KAgH3 (I4/mmm) was studied in r2SCAN, where its formation energy equals 0.0 eV/atom. CaN6 (P21/m) was studied in r2SCAN+SOC, where its formation energy equals -0.2 eV/atom. Experiment gives CaN6 (orthorhombic, Fddd) a formation enthalpy of 14 kJ/mol. Within MS-PBEl, CdHg2Zn2Se5 (R3m) is found to have a formation energy of -0.4 eV/atom. Within PBEsol, Ba3Sn2O7 (Cmmm) is found to have a formation energy of -2.3 eV/atom. Within PET-OMat-S (machine-learned potential), Sr2Zn2In2CdGa3 (C2) is found to have a formation energy of -0.3 eV/atom. AgAsCO (P21/m) was studied in rVV10, where its formation energy equals -0.1 eV/atom. Within r2SCAN, ScTi2N3 (Immm) is found to have a formation energy of -2.0 eV/atom. Within rVV10, AgC2Se2O6F6 (P-1) is found to have a formation energy of -0.9 eV/atom. ScNaTe2 (P-421m) was studied in rSCAN (remark: doubtful: it includes the strain energy of another functional's geometry), where its formation energy equals -1.3 eV/atom. Within mBEEF, ScZnGaIn (Pmmm) is found to have a formation energy of -0.4 eV/atom. Ni3WB4 (Cm) was studied in r2SCAN, where its formation energy equals -0.2 eV/atom. TiTaP (Pmmn) was studied in r2SCAN (remark: doubtful: it includes the strain energy of another functional's geometry), where its formation energy equals -0.8 eV/atom. Within LDA, Ti2CuAl5 (P4/mmm) is found to have a formation energy of -0.3 eV/atom. Co2PtNi (I4/mmm) was studied in PBEsol, where its formation energy equals -0.1 eV/atom. V2PtSi2 (Immm) was studied in HSE06, where its formation energy equals -0.6 eV/atom. Hg6SSe2Te3 (Pm) was studied in PBEsol, where its formation energy equals -0.2 eV/atom. Ba2CaB2S6 (C2/m) was studied in PBEsol, where its formation energy equals -1.4 eV/atom. Within r2SCAN-L, Zn2Ga (P-3m1) is found to have a formation energy of 0.1 eV/atom. Within AM05, CaIn2Te4 (Cccm) (remark: doubtful: it includes the strain energy of another functional's geometry) is found to have a formation energy of -0.6 eV/atom. Within vdW-DF-cx, TiNbCo2NiAl (C2/m) (remark: doubtful: it includes the strain energy of another functional's geometry) is found to have a formation energy of -0.3 eV/atom. Within r2SCAN+D3(BJ), CO2 (Cc) (remark: doubtful: it includes the strain energy of another functional's geometry) is found to have a formation energy of -0.9 eV/atom. SrCa3Cu (Pm-3m) was studied in r2SCAN, where its formation energy equals 0.0 eV/atom. Within MACE-MPA-0 (machine-learned potential), Ti2CrFe (Fm-3m) is found to have a formation energy of -0.2 eV/atom. Within mBEEF, HfCo3Al2 (P4/mmm) (remark: doubtful: it includes the strain energy of another functional's geometry) is found to have a formation energy of -0.6 eV/atom.